Simulation summary

Formula, Symmetry, System, Functional, Remark, Result
Ag1 S2 Zr1, "R3m, #160", fixed LiZrS2 cell, PET-OMat-S (machine-learned potential), without LO-TO splitting, highest optical phonon frequency at Γ 338 1/cm
Co1 Ir1 Mn1 Si1, "F-43m, #216", -, LDA (VWN), -, average Fermi velocity 4.619 10⁵ m/s; largest on-site spin moment 3.164 Bohr magnetons
Br1 Ga2 P1, "P-6m2, #187", -, LDA, doubtful, electron band mass 0.59 m0
Hf1 K1 La1 O6 Ru1, "F-43m, #216", -, vdW-DF-cx, doubtful: it includes the strain energy of another functional's geometry, E_form -2.7 eV/atom
O4 Si1 Ti1, "Pmc21, #26", -, GGA-PBE, -, V/N 20 Å^3/atom
Hf1 Nb2 Si5 Ta2, "R3m, #160", -, SevenNet-0 (machine-learned potential), doubtful: it relaxed to a cell whose proportions differ from the given one's by over 8%, E_form -0.4 eV/atom
Br8 Hf1 Ti1, "P2, #3", -, PBE+D3(BJ), -, E_form -1.5 eV/atom
TaNb5Mo6Al4, C2, -1.2% biaxial strain in the (001) plane, GGA-PBE, doubtful, density of states within about 0.4 eV of the Fermi energy 0.846 states/eV per atom